DFT (r2SCAN) predicts that B substituting for Mg paired with the Mg vacancy in cubic MgO (Fm-3m, cubic) (q = -1) (remark: such values missed their lab check, which had only other elements; the frozen core may make Mg's shifts 10 to 20% too large) has an initial-state E_B(defective) − E_B(pristine) for Mg 2p, averaged over 2 atoms 2.6 Å from the defect center of -0.04 eV, an initial-state E_B(defective) − E_B(pristine) for Mg 2p, averaged over 2 atoms 4.1 Å from the defect center of -0.52 eV, a Mg 2p initial-state CLS (binding-energy scale, perfect-crystal reference) of one atom at a distance of 4.3 Å from the defect centre of 0.20 eV and a Mg 2p initial-state CLS (binding-energy scale, perfect-crystal reference) of one atom at a distance of 4.6 Å from the defect centre of -0.47 eV.